Computed values

According to r2SCAN, In diffusing by the vacancy mechanism in RuSi in Pm3̄m (occupying the Ru lattice site, associated with a missing Ru atom) has a Bader charge of In (at the transition state) of 0.62 e, a magnetic moment of In (at the transition state) of 0 μB, a relaxation volume (at the transition state) of 14.9 Å³, a shortest In-Si distance (at the transition state) of 2.63 Å and a shortest In-Ru distance (at the transition state) of 2.69 Å.
According to r2SCAN, Mg on the In site adjacent to W on the In site in bixbyite In₂O₃ in Ia3̄ (+2 charge state, at the In site coordinated by 6 O (2.18 Å) and the one coordinated by 6 O (2.13–2.23 Å)) has a Bader charge of In (one atom 2.9 Å from the defect's centre) of 1.93 e, a Bader charge of O (one atom 3.0 Å from the defect's centre) of -1.21 e, a Bader charge of In (one atom 3.2 Å from the defect's centre) of 1.93 e, a Bader charge of O (mean over 2 atoms 3.5 Å from the defect's centre, the lower in value of 2 sorts there) of -1.33 e, a Bader charge of O (one atom 3.5 Å from the defect's centre, the higher in value of 2 sorts there) of -1.21 e and a Bader charge of In (one atom 4.0 Å from the defect's centre) of 1.94 e.